Computed values

When TaZrW₂C₄ (P2/m) is calculated with HSE06, the formation energy is -0.36 eV/atom.
When Y₄SnPTe₂ (Imma) (ordered, space group C2/m, 62% unlike pairs) is calculated with r²SCAN+SOC (remark: doubtful: it includes the strain energy of another functional's geometry), the formation energy is -1.46 eV/atom.
When Nb3V3Fe2 (Fmmm) (Fmmm order with 75% unlike pairs) is calculated with PBEsol, the formation energy is 0.00 eV/atom.
When HfNi6Zn (P-6m2) is calculated with OFR2 (remark: doubtful: it includes the strain energy of another functional's geometry), the formation energy is -0.26 eV/atom.
We ran LDA on Pb₂SnS₃ (Immm) (remark: doubtful: it includes the strain energy of another functional's geometry) and found that its formation energy is -0.56 eV/atom.
We ran PBEsol on NaBaSnNbO6 (F-43m) and found that its formation energy is -2.47 eV/atom.
We ran LDA on HgBe₃S₃Te (P3m1) (remark: doubtful: it includes the strain energy of another functional's geometry) and found that its formation energy is -0.61 eV/atom.
We ran r²SCAN+rVV10 on Ir₃PtAl₄ (R3̄m) (remark: doubtful: it includes the strain energy of another functional's geometry) and found that its formation energy is -0.98 eV/atom.
When MnCu₂Zn (P4/mmm) is calculated with PBEsol, the formation energy is 0.05 eV/atom.
We ran HSE06 on Lu3O4At (P4/mmm) and found that its formation energy is -3.25 eV/atom.
We ran HSE06 on ZrVSi (P-62m) (remark: doubtful) and found that its formation energy is -0.87 eV/atom.
We ran PET-OMat-S (machine-learned potential) on Sc₂Hf₂Pd₉Pt₃ (Cm) and found that its formation energy is -0.95 eV/atom.
When YCdAl₄ (F4̄3m) is calculated with SevenNet-0 (machine-learned potential), the formation energy is -0.24 eV/atom.
We ran optB88-vdW on CaMg₂S₃ (C2/c) (remark: doubtful: it includes the strain energy of another functional's geometry) and found that its formation energy is -1.90 eV/atom.
When Na₅CuAs₂ (R3̄m) is calculated with GAM, the formation energy is -0.14 eV/atom.
We ran PBEsol on Ti₄NbGa₃ (I4/mmm) and found that its formation energy is -0.45 eV/atom.
When TiW₂TaC₄ (P2/m) is calculated with HSE06 (remark: doubtful: it includes the strain energy of another functional's geometry), the formation energy is -0.37 eV/atom.
When PdCuSn₄ (P4/mmm) is calculated with r²SCAN+SOC, the formation energy is -0.12 eV/atom.
When Ru₃Ni₂Cu (P3m1) is calculated with vdW-DF (remark: doubtful: it includes the strain energy of another functional's geometry), the formation energy is 0.17 eV/atom.
When CaMg2CdTe3Se (P1) is calculated with PET-OMat-S (machine-learned potential), the formation energy is -0.93 eV/atom.
We ran HSE06 on Mg₂ZnTe₃ (Immm) (remark: doubtful: it includes the strain energy of another functional's geometry) and found that its formation energy is -0.72 eV/atom.
When Ti₄PbC₂Se (P6̄m2) is calculated with PET-OMat-S (machine-learned potential), the formation energy is -0.85 eV/atom.
We ran rev-vdW-DF2 on CaPS₃ (R3̄) and found that its formation energy is -1.15 eV/atom.
We ran LDA on ScPt₂Cd (P4/mmm) and found that its formation energy is -0.89 eV/atom.
We ran PBEsol on SrTlO6I (P312) and found that its formation energy is -1.25 eV/atom.
When Y₃In₃ZrTe₈ (R3̄m) is calculated with AM05 (remark: doubtful: it includes the strain energy of another functional's geometry), the formation energy is -0.95 eV/atom.
In experiments on ZnMoO4 (P-1), the formation enthalpy is -1139.7 kJ/mol. We ran r2SCAN on ZnMoO4 (P2/c) and found that its formation energy is -2.02 eV/atom.
When ScCu3P2 (P-3m1) is calculated with PET-OMat-S (machine-learned potential), the formation energy is -0.49 eV/atom.
We ran HSE06 on Ru₃Ni₃Ge₂Si₂ (Cm) (remark: doubtful: it includes the strain energy of another functional's geometry) and found that its formation energy is -0.32 eV/atom.
When Ti₃Pt₂NiGe₃ (P3m1) is calculated with HSE06, the formation energy is -0.93 eV/atom.
We ran HSE06 on Pb₃SiO₅ (I4/mcm) and found that its formation energy is -1.62 eV/atom.
When Ru₄PtNi (Cm) (ordered, space group Cm, 38% unlike pairs) is calculated with MACE-MPA-0 (machine-learned potential), the formation energy is 0.08 eV/atom.